Calculated properties

amorphous form of InGaZnO4, O atom (of a hydroxyl; neighbours Ga at 1.97 Å (which has 5 O), Ga at 2.09 Å (5 O), Zn at 2.35 Å (5 O); H at 0.971 Å; 0.97 Å from the defect) at interstitial H (charge -1; as a hydroxyl; nearest metals Ga at 2.5 Å, Ga at 2.5 Å, Ga at 2.8 Å, Ga at 2.9 Å and In at 3.0 Å); LAK ΔSCF on r2SCAN geometries (remark: a learned potential made the glass; metals trap two of the electrons, and in HSE06 such forms are almost never as stable as charge +1; includes a lasting rearrangement of the glass; without the cell's charged background, about 0.2 eV higher per unit of positive charge); core-level O 1s binding-energy shift (relative to its element's mean in the defect-free film): 1.30 eV